Calculated properties

Calculations on gaseous RhF6 (name: rhodium hexafluoride) with binary-encounter-Bethe (BEB) theory on G0W0 levels//ωB97X-D3(BJ) (remark: not checked against measurements) yield a total ionization cross section at an incident electron energy of 200 eV of 10.8 Å², a total ionization cross section at an incident electron energy of 500 eV of 7.24 Å² and a total ionization cross section at an incident electron energy of 1000 eV of 4.65 Å². With binary-encounter-Bethe (BEB) theory on G0W0 levels//ωB97X-D3(BJ), we obtain for gaseous GeFCl3 (name: trichlorofluorogermane) (remark: not checked against measurements) a total ionization cross section at an incident electron energy of 200 eV of 10.2 Å², a total ionization cross section at an incident electron energy of 500 eV of 5.99 Å² and a total ionization cross section at an incident electron energy of 1000 eV of 3.63 Å². With binary-encounter-Bethe (BEB) theory on G0W0 levels//ωB97X-D3(BJ), we obtain for gaseous PO2(OH) (name: hydroxodioxophosphorus) (remark: not checked against measurements) a total ionization cross section at an incident electron energy of 200 eV of 6.25 Å², a total ionization cross section at an incident electron energy of 500 eV of 3.91 Å² and a total ionization cross section at an incident electron energy of 1000 eV of 2.43 Å².